NaPtF6 [R-3] was studied in r2SCAN, where its magnetic moment per atom equals 0.12 μB/atom.
Within r2SCAN+rVV10, La6IrTe2 [P-62m] is found to have a magnetic moment per atom of 0.05 μB/atom.
Within r2SCAN, La3Pd6Zn2 [Im-3m] is found to have a magnetic moment per atom of 0.06 μB/atom.
Cr3O(PO4)3 [P21/m] was studied in r2SCAN+U, where its magnetic moment per atom equals 0.37 μB/atom.